Computed values

| Crystal | Space group | Case | Functional | Remark | Result |
|---|---|---|---|---|---|
| MgZrN2 | R-3m | Nb on Zr's site | HSE06 | - | (+/0) CTL above the VBM 2.04 eV; (+/0) CTL below the CBM 0.00 eV |
| trigonal magnesium cadmium selenide MgCdSe2 | P3m1, no. 156 | In substitutional on Cd | DD-RSH-CAM | further charges may be stable | (+/0) CTL above the VBM 3.05 eV; (+/0) CTL below the CBM 0.04 eV |
| monoclinic HfO2 | P21/c, no. 14 | defect pair of a Ca substitutional on Hf and a Lu substitutional on Hf | r2SCAN | the host may rearrange around Ca_Hf–Lu_Hf(0); the host may rearrange around Ca_Hf–Lu_Hf(-1) | (0/−) CTL above the VBM 0.22 eV |
| rhombohedral As4CdGa4S | R3m, no. 160 | Ga-on-Cd antisite defect | r²SCAN with HSE06 band edges | - | (+/0) CTL above the VBM 1.23 eV; (+/0) CTL below the CBM 0.01 eV |
| anosovite-type N5Ta3 | - | Zr substitutional on Ta, 4c (0, 0.2, 0.25) | DD-RSH-CAM | - | (3+/−) CTL above the VBM 0.89 eV; (3+/−) CTL below the CBM 1.46 eV |
| CaIn2F8 | C2/m | Sn on In's site | r²SCAN with HSE06 band edges | - | (+/−) CTL above the VBM 5.46 eV; (+/−) CTL below the CBM 1.44 eV |
| Na2Ca3B5O8(SO4)2(OH)2Cl | C2/c | La on Ca's site, site 8f at 0.09 0.26 0.6 | r²SCAN with HSE06 band edges | - | (+/0) CTL above the VBM 6.05 eV; (+/0) CTL below the CBM 1.46 eV; (0/−) CTL above the VBM 6.40 eV; (0/−) CTL below the CBM 1.11 eV |
| TeSO4 | Ima2 | O vacancy, site 8c at 0.07 0.64 0.5 | DD-RSH-CAM | By its imaginary polar vibration the perfect crystal would distort at 0 K, and these numbers are for the undistorted form | (2+/+) CTL above the VBM 2.34 eV; (2+/+) CTL below the CBM 3.21 eV; (+/0) CTL above the VBM 2.77 eV; (+/0) CTL below the CBM 2.79 eV; (0/−) CTL above the VBM 3.45 eV; (0/−) CTL below the CBM 2.10 eV |
| wurtzite AlN | P63mc | C on N's site next to Ga on Al's site | HSE06 | - | (+/0) CTL above the VBM 0.70 eV; (+/0) CTL below the CBM 4.90 eV; (0/−) CTL above the VBM 1.66 eV; (0/−) CTL below the CBM 3.94 eV |
| Ba5SrO6 | C2/m | Ni on Sr's site | r²SCAN with HSE06 band edges | - | (−/2−) CTL above the VBM 3.15 eV; (−/2−) CTL below the CBM 0.33 eV |
| cuprite-type Ag2O | - | Eu substitutional on Ag | r²SCAN with HSE06 band edges | further charges may be stable | (2+/+) CTL above the VBM 0.18 eV; (2+/+) CTL below the CBM 0.96 eV; (+/0) CTL above the VBM 1.12 eV; (+/0) CTL below the CBM 0.02 eV |
| cubic gallium aluminum antimonide Ga7AlSb8 | F-43m, no. 216 | Si substitutional on Al | r²SCAN+rVV10 with HSE06 band edges | - | (+/0) CTL above the VBM 0.92 eV; (+/0) CTL below the CBM 0.01 eV |